Simulation summary

With HSE06 + SOC, we obtain for hole transport in MgBeS₂ (I-42d, #122) a Seebeck coefficient at 900 K (doping 1e+18 per cm³) of 774 μV/K, a Seebeck coefficient at 900 K (doping 1e+19 per cm³) of 576 μV/K, a Seebeck coefficient at 900 K (doping 1e+20 per cm³) of 379 μV/K and a Seebeck coefficient at 900 K (doping 1e+21 per cm³) of 193 μV/K.
Calculations on n-type conduction in PrAsS (Pnma, #62) with DFT-HSE06 yield a Seebeck coefficient at 900 K (doping 1e+18 per cm³) of -42 μV/K, a Seebeck coefficient at 900 K (doping 1e+19 per cm³) of -74 μV/K and a Seebeck coefficient at 900 K (doping 1e+20 per cm³) of -119 μV/K.
Calculations on holes in HgZnSe2 (Pna21) with r2SCAN + SOC (remark: The undoped crystal's own electrons and holes change the coefficient by 10 μV/K or more up to 10¹⁸ per cm³ at 600 K and up to 10¹⁹ at 900 K, and the second set's often at heavier doping and lower temperature too. Those values, of which some even have their sign reversed, hang on the gap, and on giving electrons and holes the same relaxation time. r2SCAN usually makes a gap too narrow. HSE06 gives these bands a gap of 0.96 eV) yield a Seebeck coefficient at 900 K (doping 1e+18 per cm³) of -151 μV/K, a Seebeck coefficient at 900 K (doping 1e+19 per cm³) of 373 μV/K, a Seebeck coefficient at 900 K (doping 1e+20 per cm³) of 268 μV/K and a Seebeck coefficient at 900 K (doping 1e+21 per cm³) of 115 μV/K.
With HSE06 + SOC, we obtain for electrons in TiSnO4 (Cmmm) a Seebeck coefficient at 900 K (doping 1e+18 per cm³) of -595 μV/K, a Seebeck coefficient at 900 K (doping 1e+19 per cm³) of -398 μV/K, a Seebeck coefficient at 900 K (doping 1e+20 per cm³) of -211 μV/K and a Seebeck coefficient at 900 K (doping 1e+21 per cm³) of -82 μV/K.